Calculated properties

With harmonic transition-state theory on RPBE//rev-vdW-DF2, we obtain for the reaction Mo(CH2CHCH2)Cp(CO)2* → Mo(cyclo[CCHCHCHCH])(CH2CHCH2)(CO)2* + H* on Mo(110) (remark: an adsorbate's ring lies on the surface, and has nearly left its metal; it probably has a faster way to split) a log₁₀(k_−1/s⁻¹), reverse step, per site with θ = 1 for each reacting adsorbate, T = 300 °C of -4.3.
Calculations on Si$_2$H$_6$* → 2 SiH$_3$* on Si-precovered Ru(10$\bar{1}$5) (5.9 Si/nm²) (1.35 nm² cell) with harmonic transition-state theory on rev-vdW-DF2 (remark: this method missed its lab check on clean surfaces' barriers) yield a log₁₀(k_−1/s⁻¹), reverse step, per site with θ = 1 for each reacting adsorbate, T = 300 °C of -3.0 and a log10 of the probability of reaction per surface impingement from the gas at 300 °C of 0.0.